BaHBrCl [Pm] was studied in rSCAN (remark: doubtful: it includes the strain energy of another functional's geometry), where its excess enthalpy over a mechanical mixture of P2/m BaHBr₂ and P2/m BaHCl₂ equals 12.49 meV per atom.